DFT results

## antimony in copper at +1.5 GPa and 300 °C
LDA results
remark: positive pressure is hydrostatic tension
solute relaxation volume Ω_rel: 11.0 Å3
frequency prefactor: 3.57 THz
activation energy Q for solute diffusion: 1.59 eV
log10 solute diff. coeff. (cm2/s): -16.03

## Sb in Ag at 110 °C
LDA results
solute relaxation volume Ω_rel: 7.70 Å3
frequency prefactor: 2.33 THz
activation energy Q for solute diffusion: 1.59 eV
log10 solute diff. coeff. (cm2/s): -22.96